r2SCAN+rVV10 gives SiH2Cl2 adsorbed on bare Cu(111) (coverage 1.14 per nm², intact) a shortest bond from adsorbate Si to surface Cu of 2.30 Å, a shortest bond from adsorbate H to surface Cu of 1.61 Å, a largest change in Si-H bond length on adsorption of 0.209 Å and a largest change in Si-Cl bond length on adsorption of 0.029 Å.
HSE predicts that a Si DB backed by three Si atoms near the Si(001)/Si$_2$N$_2$O interface (Si side of interface 2, d = 1.0 Å) (remark: one site in one model) has a net spin moment (charge state +1) of 0.00 μB, a length of the Si atom's shortest bond, to Si (charge state +1) of 2.321 Å and an intrinsic atomic orbital (IAO) charge of the Si atom (charge state +1) of 0.24 e.
r²SCAN predicts that a-In-Ga-O (In:Ga = 1:1) containing an O_i defect (charge -2, as an oxide ion, with O bonded to Ga at 1.92 Å, Ga at 1.95 Å, In at 2.14 Å) (remark: a learned potential made the glass) has a highest harmonic wavenumber of the defect's atoms, with the host held of 553 cm-1 and a Bader charge of that O of -1.30 e.
r²SCAN predicts that the Σ29 (520)[001] symmetric tilt grain boundary in rock-salt TiN (remark: not checked against measurements) has a work of separation to the crystal's plain, relaxed faces of 2.27 J/m² and a work of cleaving the perfect crystal on the boundary's planes of 4.26 J/m².
ωB97M-V//ωB97X-D3(BJ) predicts that gaseous HfF(NH2) (name: amidofluorohafnium) (remark: the spin-orbit correction may lower a closed shell slightly too much) has a ground-state spin multiplicity of 1.
PBEsol on r2SCAN geometries gives a Co-for-Ru substitution (Co$_{Ru}$) in cubic AlRu [No. 221] (remark: not checked against measurements) a solution energy (against bulk Co and bulk Ru) of 0.09 eV.
r2SCAN+rVV10 with HSE06 band edges gives a Si-for-Se substitution (Si$_{Se}$) in orthorhombic GeAsSe [No. 52] (remark: a charge may not be stable) a transition level above valence band (0/-1) of 1.59 eV, a transition level below conduction band (0/-1) of 0.68 eV, a transition level above valence band (-1/-2) of 1.68 eV and a transition level below conduction band (-1/-2) of 0.59 eV.
LDA on r2SCAN+rVV10 geometries gives a freestanding (11-20)-oriented α-Al$_2$O$_3$ (corundum structure, R-3c) film 6 cation layers thick (orientation given for a 4.8 × 4.8 × 13.0 Å bulk cell, each surface carrying 4 adsorbed H$_2$O per 36 Å²) (remark: not checked against measurements; some molecules are loosely bound and turn easily; sensitive to the arrangement of H) a magnitude of the difference between its faces' vacuum levels of 0.55 eV.
DD-PBE0 predicts that a peroxide defect formed by hole self-trapping (charge state +2) in amorphous In-Ga-Zn-O (In:Ga:Zn = 1:1:4) (localized within a few Å of an O site at the valence band maximum, originally coordinated by three Zn at 1.87, 1.94 and 1.96 Å) (remark: a learned potential made the glass; not checked against measurements, and a related check on crystals missed; a single hole may be bound too weakly; one site in one model; a lower form of another sort isn't counted) has an effective correlation energy U of -1.26 eV.
ωB97M-V//ωB97X-D3(BJ) predicts that the gas-phase dissociative electron attachment e⁻ + RhCp(NMe3) → RhCp⁻ + NMe3 (remark: not checked against measurements) has a thermochemical threshold energy at 0 K of 0.60 eV.
r2SCAN+rVV10 predicts that the reaction O-SiH(NMe2)2* + H2O + H2O → O-SiH(NMe2)(OH)* + HNMe2 + H2O (co-reactant's ligand exchange; following O-H* + SiH(NMe2)3 → O-SiH(NMe2)2* + HNMe2; the grafted Si is bonded to one O of the surface) on silanol-terminated SiO$_2$(101) in the α-cristobalite structure, α$_{OH}$ = 4.9 OH/nm² (single silanols only) (periodic surface cell, 1.63 nm²) has a Bader charge of the reacting Si atom at the transition state of 3.11 e and a Bader charge of the reacting N atom at the transition state of -1.37 e.
r2SCAN with HSE06 band edges gives a Sn-for-La substitution (Sn$_{La}$) in rhombohedral AlLaO$_3$ [No. 167] (at the chemical-potential limit giving the lowest formation energy, Δμ(Sn) = 0 eV, Δμ(La) = -5.54 eV (elemental references)) (remark: not checked against measurements) a formation energy with Fermi level at valence band top (charge +1) of -0.17 eV, a formation energy with Fermi level at valence band top (charge 0) of 2.42 eV, a formation energy with Fermi level at valence band top (charge -1) of 4.48 eV and a formation energy with Fermi level in mid gap of 1.82 eV.
r2SCAN+rVV10 predicts that an unsupported (100) nanosheet comprising 6 cationic layers of m-Hf$_{0.5}$Zr$_{0.5}$O$_2$ (P21/c) (Hf/Zr alternating plane by plane, coverage of 1 added O (as peroxide) per 27 Å² on each face) (remark: the same calculation in HSE06 missed its lab check; the k-mesh can miss a band edge) has an ionisation energy (from the bulk band edge, face with the higher vacuum level) of 8.88 eV and an ionisation energy (from the bulk band edge, face with the lower vacuum level) of 7.95 eV.
a collision-limit estimate on ωB97M(2)//PBE0-D3(BJ) predicts that the gas-phase reaction SnF2(OH)2 → SnF2(OH) + OH (remark: not checked against measurements) has a log10 of an upper bound on the high-pressure rate constant in s⁻¹ (200 °C) of -22.5, a log10 of an upper bound on the high-pressure rate constant in s⁻¹ (300 °C) of -15.4 and a log10 of an upper bound on the high-pressure rate constant in s⁻¹ (400 °C) of -10.5.
HSE06 ΔSCF on r2SCAN geometries predicts that a N-for-C substitution (N$_{C}$) in 4H-SiC (4H polytype, charge +1, on the C site with 4 Si at 1.88 to 1.90 Å, atom: Si with 3 C at 1.86 to 1.87 Å and 1 N at 1.91 Å, 1.9 Å from the defect) (remark: such values missed their lab check; the frozen core may make Si's shifts 10 to 20% too large) has a core-level Si 2p binding-energy shift (relative to the same site in the perfect crystal) of 1.12 eV and a core-level Si 2p binding-energy shift (relative to the mean over Si's sites in the perfect crystal) of 1.10 eV.
r2SCAN+rVV10 predicts that the reaction Si-O + H2 → Si-H + H-O of one molecule with one Si-O bond in amorphous Si2N2O (lowest found in a search over such bonds) (remark: barely checked against measurements; a learned potential made the glass; probably about 0.2 eV too low, to judge by coupled cluster on molecules; the attacked bond doesn't fully break) has a transition-state energy (relative to the free gas and the empty glass) of 1.57 eV.
scalar-relativistic ωB97M-V predicts that a two-atom system of uncharged Y and Mo in free space (lowest state found, E(AB) − E(A) − E(B)) (remark: not checked against measurements) has an interaction energy (2.2 Å apart) of -0.963 eV.
ωB97M-V//ωB97X-D3(BJ) predicts that the gas-phase dissociative electron attachment e⁻ + LaOBr → LaBr⁻ + O (remark: not checked against measurements) has a thermochemical threshold energy at 0 K of 6.73 eV.
harmonic transition-state theory on optB88-vdW//rev-vdW-DF2 predicts that the CCHCH$_2$CCCH$_2$CH$_2$CO* + O* → CCHCHCCCH$_2$CH$_2$CO* + OH* step on the (211) surface of Ir (remark: the same calculation in rev-vdW-DF2 missed its lab check on barriers) has a log10 of the forward rate constant in s⁻¹ (200 °C, per site at unit coverages) of -0.5, a log10 of the forward rate constant in s⁻¹ (300 °C, per site at unit coverages) of 1.9, a log10 of the forward rate constant in s⁻¹ (400 °C, per site at unit coverages) of 3.5 and a log10 of the backward rate constant in s⁻¹ (300 °C, per site at unit coverages) of -1.8.
HSE06 on r2SCAN geometries predicts that an In atom (with a share of the trapped electrons; neighbours O at 2.13, 2.13 and 2.22 Å; nearest metal Zn at 2.64 Å; 1.95 Å from the defect) at an O vacancy holding one H (charge -1; as H on metal; the missing O was bonded to 1 In, 1 Ga and 1 Zn; nearest metals In at 2.0 Å, Zn at 2.0 Å, Ga at 2.0 Å, Ga at 3.0 Å and Zn at 3.7 Å) in amorphous InGaZnO4 of low density (4.75 g/cm³) (remark: such values missed their lab check, which had only other elements; a learned potential made the glass; it may ionize in a larger cell; metals trap two of the electrons, and in HSE06 such forms are almost never as stable as charge +1) has a quadrupole coupling C_Q of ¹¹⁵In of -318 MHz and a field-gradient asymmetry η of 0.38.
HSE06-D3(BJ) predicts that the band of the Al-N stretch of NH2 bonded to Al (mixed with the motion of the slab's own bonds; one mode per cell) at the reacting site after the step N-H* + HfCl4 → N-HfCl3* + HCl on AlN(10-10) with all Al on-top sites singly occupied by NH$_2$ and all N on-top sites by H (supercell cross-section 0.9 nm²) (remark: the product may have lower forms) has a mean length of the stretching bonds of 1.816 Å.
rev-vdW-DF2 predicts that the reaction MoHCp(CO)3* + O* → MoH(CO)3* + cyclo[CH(O)CHCHCHCH]* on Mo(110) (remark: this method puts whole depositions too far uphill) has a reaction energy (each species adsorbed separately) of 1.44 eV.
DD-PBE0 on HSE06 geometries gives the Fe interstitial (Fe$_{i}$) in β-Si$_3$N$_4$ [No. 176] (charge -2, spin 1, about Cs symmetry, nucleus: N with 3 Si at 1.75 to 1.79 Å, 2.45 Å from the atom with the most spin) an isotropic ¹⁴N hyperfine coupling a of 2.06 MHz, an axial ¹⁴N hyperfine coupling b (A∥ = a + 2b) of 0.57 MHz, a quadrupole coupling eQVzz/h of ¹⁴N of -1.66 MHz and a net spin on the atom (in its Voronoi cell) of 0.006 electrons.
binary-encounter-Bethe (BEB) theory on Hartree-Fock orbitals with an ωB97M-V threshold gives gaseous SnCl2(OH) (name: dichloro(hydroxo)tin) (remark: not checked against measurements) a total electron-impact ionization cross section at 10 eV of 0.0476 Å², a total electron-impact ionization cross section at 12 eV of 0.238 Å², a total electron-impact ionization cross section at 15 eV of 1.30 Å², a total electron-impact ionization cross section at 20 eV of 3.96 Å², a total electron-impact ionization cross section at 30 eV of 7.55 Å² and a total electron-impact ionization cross section at 50 eV of 10.5 Å².
r2SCAN+rVV10 gives the reaction Ru(C6H6)(chd) → C12H13Ru* + H* (by C-H scission; Ru(C6H6)(chd) = (benzene)(1,3-cyclohexadiene)ruthenium) on clean W(110) (simulation cell cross-section 1.13 nm²) (remark: this method missed its lab check on barriers) a transition-state energy (relative to the separated reactants) of -4.16 eV.
r2SCAN-D4//ωB97X-D3(BJ) predicts that the gas-phase dissociative electron attachment e⁻ + RhCp(N2) → Rh(N2) + Cp⁻ (remark: not checked against measurements; a ground state's spin is unsure) has a thermochemical threshold energy at 0 K of 1.61 eV.
detailed balance with unit sticking on RPBE//rev-vdW-DF2 gives MoOBr$_3$ on Si-terminated tetragonal MoSi$_2$(112) (remark: the same calculation in rev-vdW-DF2 missed its lab check on binding energies; some starts fell apart, so it may be short-lived) a log10 of the desorption rate constant in s⁻¹ (200 °C) of -0.9, a log10 of the desorption rate constant in s⁻¹ (300 °C) of 2.6 and a log10 of the desorption rate constant in s⁻¹ (400 °C) of 5.0.
r2SCAN + SOC gives orthorhombic Rh$_5$Si$_3$ [No. 55] (r2SCAN-optimized geometry with lattice parameters c < a < b) a ballistic conductance per area (across the (111) plane) of 0.399 ×10¹⁵ S/m².
r²SCAN predicts that antipolar orthorhombic (Pbca) HfO2 with Ce on 6.25% of the cation sites (clamped to the polar phase's (001) plane at +2% biaxial strain, in its own lowest orientation, one quasi-random Hf30Ce2O64 cell) (remark: not checked against measurements) has a shortest edge of the pseudocubic cell of 4.960 Å, a middle edge of the pseudocubic cell of 5.159 Å and a longest edge of the pseudocubic cell of 5.374 Å.
ωB97X-D3(BJ) predicts that an intermediate of the gas-phase ligand exchange RhCl3 + Al(CH3)3 → Rh(CH3)Cl2 + Al(CH3)2Cl (singlet, with both the old and the new bonds, off the path) has a Rh-Cl distance (bond that the reaction breaks) of 2.27 Å, a Rh-Cl Mayer bond order (bond that the reaction breaks) of 0.83, a Al-C distance (bond that the reaction breaks) of 2.05 Å, a Al-C Mayer bond order (bond that the reaction breaks) of 0.62, a Rh-C distance (bond that the reaction forms) of 2.25 Å and a Rh-C Mayer bond order (bond that the reaction forms) of 0.56.
HSE predicts that Sb on N's site in wurtzite GaN [P63mc] (charge +1, spin 1/2, about C1 symmetry, nucleus: Ga with 3 N at 1.89 to 1.91 Å and 1 Sb at 2.48 Å, 2.48 Å from the atom with the most spin) has a quadrupole coupling eQVzz/h of ⁶⁹Ga of 54.2 MHz, a field-gradient asymmetry η of 0.13, a net spin on the atom (in its Voronoi cell) of 0.113 electrons, a net s spin on the atom (in its PAW sphere) of -0.001 electrons, a net p spin on the atom (in its PAW sphere) of 0.056 electrons and a net d spin on the atom (in its PAW sphere) of 0.021 electrons.
LAK on r2SCAN geometries predicts that heavily bromine-doped β-Ga$_2$O$_3$ (C2/m) with dopants occupying 2.78% of the oxygen sites (1.6×10²¹ atoms/cm³) (periodic array of neutral dopants, site beside 3 Ga (1 of them tetrahedral), at the undoped r2SCAN lattice, no spin-orbit coupling) (remark: the same calculation in HSE06 missed its lab check; forms that distort the whole host were lower) has an optical effective mass along a (undoped host with as many electrons in rigid bands) of 0.498 m_e, an optical effective mass along b (undoped host with as many electrons in rigid bands) of 0.478 m_e and an optical effective mass normal to a and b (undoped host with as many electrons in rigid bands) of 0.475 m_e.